Crystal	Symmetry	System	Functional	Remark	Result
W4BC	P2/c, No. 13	-	OFR2	-	density of states within about 0.4 eV of the Fermi level 0.442 states/eV per atom
Ti6TeS	Amm2, No. 38	Amm2 configuration, 0% heteroatomic pairs	r2SCAN meta-GGA	-	density of states within about 0.4 eV of the Fermi level 0.820 states/eV per atom
SnSeS	P4/mbm	-	mBEEF	-	density of states within about 0.4 eV of the Fermi level 0.058 states/eV per atom
MnCr6Al5	Cmmm, No. 65	-	DFT (PBEsol)	doubtful	density of states within about 0.4 eV of the Fermi level 0.749 states/eV per atom; spin polarisation near the Fermi level -33.98 %; largest spin moment on one atom 2.302 μB
InGa2NAs2	P3m1, No. 156	-	DFT (PBEsol)	-	density of states within about 0.4 eV of the Fermi level 0.151 states/eV per atom
BaSrNi2Rh4In8	P2/m, No. 10	constrained to the BaSrIr2Rh4In8 lattice	HSE06 hybrid DFT	-	density of states within about 0.4 eV of the Fermi level 0.429 states/eV per atom
Ga8Si3GeO4	C2, No. 5	(100) biaxial strain, ε = -1.5%	DFT (PBEsol)	-	density of states within about 0.4 eV of the Fermi level 0.100 states/eV per atom; energy relative to the unstrained cell 3.883 meV/atom; mean in-plane stress, positive in tension -2.435 GPa
HgSnAs2	Cm, No. 8	-	DFT (PBEsol)	doubtful	density of states within about 0.4 eV of the Fermi level 0.215 states/eV per atom